Calculated properties

With harmonic transition-state theory on r2SCAN+rVV10//rev-vdW-DF2, we obtain for RuO(OH)* → RuO2* + H* on Ru(0001) (remark: the same calculation in rev-vdW-DF2 missed its lab check on barriers) a log10 of the rate constant of the forward reaction in s⁻¹ at 200 °C of 3.2, a log10 of the rate constant of the forward reaction in s⁻¹ at 300 °C of 5.0, a log10 of the rate constant of the forward reaction in s⁻¹ at 400 °C of 6.2 and a log10 of the reverse rate coefficient in s⁻¹ per surface site at 300 °C, for unit coverages of the reacting species of 3.9.
With harmonic transition-state theory on optB88-vdW//rev-vdW-DF2, we obtain for the surface reaction CH3C(C)O(ads) + O(ads) → CH2C(C)O(ads) + OH(ads) on Mo(110) (remark: the same calculation in rev-vdW-DF2 missed its lab check on barriers) a 200 °C forward rate constant per site at unit coverages, log10(k/s⁻¹) of -2.5, a 300 °C forward rate constant per site at unit coverages, log10(k/s⁻¹) of 0.1, a 400 °C forward rate constant per site at unit coverages, log10(k/s⁻¹) of 1.9 and a log10 of the reverse rate coefficient in s⁻¹ per surface site at 300 °C, for unit coverages of the reacting species of 8.4.
With harmonic transition-state theory on rev-vdW-DF2, we obtain for the reaction CH3CCH* → CH2CCH* + H* on Rh(211) (remark: this method missed its lab check on barriers) a log10 of the rate constant of the forward reaction in s⁻¹ at 200 °C of 7.8, a log10 of the rate constant of the forward reaction in s⁻¹ at 300 °C of 8.6, a log10 of the rate constant of the forward reaction in s⁻¹ at 400 °C of 9.2, a log10 of the reverse rate coefficient in s⁻¹ per surface site at 300 °C, for unit coverages of the reacting species of 7.3 and a log10 of the reaction probability per incident gas molecule at 300 °C of 0.0.
Calculations on the reaction Si(CH3)(N(C(CH3)(NCH3))(CH3))* → SiN(C(CH3)(NCH3))(CH3)* + CH3* on Ir(111) with harmonic transition-state theory on rev-vdW-DF2 (remark: this method missed its lab check on barriers) yield a log10 of the rate constant of the forward reaction in s⁻¹ at 200 °C of -3.4, a log10 of the rate constant of the forward reaction in s⁻¹ at 300 °C of -0.5, a log10 of the rate constant of the forward reaction in s⁻¹ at 400 °C of 1.6 and a log10 of the reverse rate coefficient in s⁻¹ per surface site at 300 °C, for unit coverages of the reacting species of 4.5.